DFT results

1. fluorite-type SrCl₂, -2.4% uniaxial strain along [110], other dimensions held: MACE-MPA-0+D3(BJ) (machine-learned potential) E_strained − E_unstrained 3.238 meV/atom, axial stress under uniaxial loading (tensile positive) -1.540 GPa
2. Cs₂CaMnBr₆ [P3̄m1]: PET-OMat-S (machine-learned potential) shear modulus (VRH average) 3.10 GPa, Young's modulus E in the Hill approximation 8.33 GPa, elastic stiffness c11 16.69 GPa, elastic stiffness c12 5.81 GPa, elastic stiffness c13 2.32 GPa, elastic stiffness c33 25.47 GPa
3. AlPbP [P3m1]: PET-MAD-S 1.6 (machine-learned potential) bulk modulus B0 56 GPa
4. PtNO2F6 [Cmmm], at 1 GPa: TM electronic density of states near the Fermi level (within about 0.2 eV) 0.601 states/eV per atom, degree of spin polarisation around EF -83.91 %, max. atomic spin moment ms 0.470 Bohr magnetons